compound, space group, case, method, remark, result
GeSi5, P-6m2, "neutral Si vacancy defect (site 4 of 5), calculated in a cell of 48 atoms", DD-RSH-CAM, "doubtful: the cell, or its vacuum, may be too small for this result", computed widest gap near the Fermi level 0.744 eV; computed gap between filled and empty levels 0.744 eV
ScCu9Ga2, R-3m, "substitutional Si impurity at the Ga site, on 1 of 8 sublattice sites", PBEsol, -, density of states within about 0.4 eV of the Fermi level 0.474 states/eV per atom
CeScSb, I4/mmm, "(001) surface, film 8.1 angstroms in thickness", PBEsol, -, surface energy 0.82 J/m2
Ca2LaRh, Cmcm, "(110) surface, film 3.7 angstroms in thickness", r2SCAN, -, computed band gap 0.00 eV
ordered GaAs0.25Sb0.75, P-4m2, "neutral Sb antisite on the Ga site (next to 2 As and 2 Sb), 32 atoms per supercell, pure elements as reference", HSE06, doubtful: it includes the strain energy of another functional's geometry, defect formation energy 2.27 eV
HfWSi2C4, P3m1, "(11-20) surface, 6.4 Å film", r2SCAN, -, work function 3.97 eV
TiAu2Cu, P4/mmm, "substitutional Pd impurity at the Au site, on 1 of 16 sublattice sites", PBEsol+DMFT, -, largest lasting moment of a d shell in the paramagnet 0.477 μB; largest instantaneous moment of a d shell 1.688 μB
NiTi2O5, Cmcm, "neutral O vacancy defect (next to 2 Ni and 2 Ti), calculated in a cell of 48 atoms", CAM-B3LYP, doubtful, computed widest gap near the Fermi level 3.036 eV
Pb2Sn2S3Se, P4mm, "(110) surface, film 8.8 angstroms in thickness", HSE06, -, surface energy 0.19 J/m2
La8AsTe4S3, R-3m, "neutral La vacancy (next to 3 S and 3 Te), 32-atom cell, from the pure elements", PET-OMAD-S (machine-learned potential), -, defect formation energy 1.95 eV
BaPtGa, P4/nmm, "(100) surface, film 11.6 angstroms in thickness", TM, -, density of states within about 0.2 eV of the Fermi level 0.739 states/eV per atom
Sc5SiS4, I4/m, "substitutional Ga impurity at the Si site, on 1 of 4 sublattice sites", HSE06, doubtful: it includes the strain energy of another functional's geometry, substitution energy 0.58 eV
IrIn2O6, P42/mnm, "(001) surface, film 19.7 angstroms in thickness", MACE-MPA-0 (machine-learned potential), -, surface energy 1.22 J/m2
TaVSi, P4/nmm, "(100) surface, 15.8 Å film", HSE06, doubtful: it includes the strain energy of another functional's geometry, surface energy 3.10 J/m2
MoPd3, I4/mmm, "(100) surface, film 3.8 angstroms in thickness", rev-vdW-DF2, -, work function 5.27 eV
zeta-Cu10Sn3, P63/m, "substitutional Pb impurity at the Sn site, on 1 of 6 sublattice sites", PBEsol, -, density of states within about 0.4 eV of the Fermi level 0.236 states/eV per atom
PdSe2, Pa-3, -, revTPSS, doubtful: it includes the strain energy of another functional's geometry, energy of formation -0.20 eV/atom
TaMo3Ge4Si4, Pm, "substitutional As impurity at the Si site (next to 3 Ge, 3 Mo, 2 Si and 2 Ta), on 1 of 8 sublattice sites", PBEsol, -, density of states within about 0.4 eV of the Fermi level 0.171 states/eV per atom
Mg2Cd3Se2Te3, Imm2, "(010) surface, film 4.5 angstroms in thickness", HSE06, -, computed band gap 2.75 eV
LaIrPtSi2, P4/nmm, "(100) surface, film 4.2 angstroms in thickness", N12-SX, -, density of states within about 0.2 eV of the Fermi level 0.567 states/eV per atom
KSrBi, P63/mmc, -, r2SCAN, -, hole mass (harmonic mean over directions) 0.091 m_e
Mo2PtC, P-3m1, "(10-10) surface, film 7.5 angstroms in thickness", HSE12s, -, density of states within about 0.2 eV of the Fermi level 0.428 states/eV per atom
Cu8Ge, I4/mmm, -, PBEsol, -, density of states within about 0.2 eV of the Fermi level 0.292 states/eV per atom; shear modulus (Hill average) 47.79 GPa; Young's modulus (Hill average) 130.4 GPa; elastic constant C11 256.6 GPa; elastic constant C12 86.45 GPa; elastic constant C13 140.1 GPa
CaScSe2, P4/mmm, -, PBEsol, -, lowest optical phonon at the zone centre (negative if imaginary) 87.70 cm⁻¹
YScAs, P4/nmm, "(101) surface, film 14.4 angstroms in thickness", HISS, -, computed band gap 0.00 eV
Cu3Au-type TiPt3, -, "substitutional Co impurity at the Ti site, on 1 of 8 sublattice sites", PBEsol, doubtful, substitution energy 2.94 eV
InGaSe2, Pmma, "Cd substituting for In, 1 in 8", rVV10, -, substitution energy 0.50 eV
Y2PdAu3Ga4, C222, "substitutional Li impurity at the Ga site (site 2 of 3), on 1 of 12 sublattice sites", r2SCAN, -, substitution energy -0.01 eV
Ir3RhP8, P1, -, evGW0@r²SCAN, -, median energy of the optical transitions 4.862 eV
2H-CuAlO2, P63/mmc, "In substituting for Cu, 1 in 8", MS0, -, computed widest gap near the Fermi level 0.328 eV; computed gap between filled and empty levels 0.000 eV
Au4Cu4Sn, I4/m, "(001) surface, film 8.7 angstroms in thickness", r2SCAN, -, work function 4.72 eV
In3GaNAs3, P1, "Si substituting for Ga, 1 in 4", r²SCAN+SOC, -, density of states within about 0.4 eV of the Fermi level 0.098 states/eV per atom